DFT results

Q: What does PBEsol give for K2AuGaH6 [#225] (pressure: 3 GPa)?
A: The unit-cell parameter a is 7.626 angstrom, the theoretical density is 5.255 g cm⁻³, the average nearest-neighbor distance ⟨dNN⟩ is 2.060 angstrom and the mean distance between the gold site and the 6 closest atoms is 1.900 angstrom.

Q: What does LAK give for ordered InP0.8As0.2 [#160] (remark: doubtful: the cell may not be fully relaxed)?
A: The calculated smallest valence-to-conduction band gap at the same k-point is 0.940 eV.

Task: estimate the rev-vdW-DF2 result for ordered InTe0.5Se0.5 [#156].
Answer: C44 9.51 GPa and ν (Hill average) 0.268

Q: What does PBE0@PBE give for AlTaO4 [#60]?
A: The calculated smallest valence-to-conduction band gap at the same k-point is 5.926 eV.

Task: estimate the SCAN result for PbSi3C2Ge2 [#156].
Answer: electronic DOS in a window of about ±0.2 eV centered on the Fermi energy 0.200 states/eV per atom

Task: estimate the r2SCAN result for InVCSn [P3m1] (at 2 GPa).
Answer: magnetization M 0.42 μB/atom

Task: estimate the revPBE result for Nb2HfSi6 [#21].
Answer: electronic DOS in a window of about ±0.2 eV centered on the Fermi energy 0.236 states/eV per atom

Q: What does PW91 give for D022 VAl3 (remark: doubtful)?
A: The electronic DOS in a window of about ±0.2 eV centered on the Fermi energy is 0.207 states/eV per atom.

Q: What does PBEsol give for ferroelectric LiTaO3 (biaxial ε∥ = +1.5%, (0001) plane) (remark: without LO-TO splitting)?
A: The highest Γ-point phonon frequency is 901 cm⁻¹.

Q: What does PET-MAD-S 1.6 (machine-learned potential) give for cubic diamond (C) (biaxial ε∥ = +2.4%, (001) plane)?
A: The E_strain is 20.79 meV per atom and the average of the two in-plane principal stresses (tension taken as positive) is 24.02 GPa.

Q: What does MACE-MPA-0 (machine-learned potential) give for scheelite-type KTcO4 [I41/a] (at 9 GPa)?
A: The lowest ω_opt(Γ) (< 0 if imaginary) is 76.64 cm⁻¹.

Q: What does PBEsol give for Fe5Co3PtNi [Amm2] (+1% biaxial strain in the (001) plane)?
A: The largest Fe–ligand distance in the first coordination shell is 2.629 angstrom and the out-of-plane strain normal to (001) is -1.573 %.